* hydroxylated α-cristobalite SiO2(101) (single silanols, 4.9 OH/nm²), band of the rock of SiH2 bonded to two O (mixed with the bend of OH bonded to Si; one mode per cell) at the reacting site after the step O-SiH3* + H2O → O-SiH2(OH)* + H2 (earlier: SiH3(NiPr2) binds at O-H and loses NiPr2 as HNiPr2), A_cell = 1.6 nm²: rev-vdW-DF2 (remark: such values missed their lab check in r2SCAN+rVV10; the product may have lower forms) harm. freq. 637 cm⁻¹
* clean Si(001)-2×1, band of the symmetric Si-Cl stretch of Cl bonded to Si (mixed with the motion of the slab's own bonds; Si-Si stretch of Si bonded to three Cl and Si; one mode per cell) at the reacting site after the step SiHCl3(g) → SiCl3* + H* (at the two atoms of one dimer (bare Si and bare Si)), 2.4 nm² cell: PBEsol (remark: the product may have lower forms; less sure, as it couples to atoms that were held) harm. freq. 362 cm⁻¹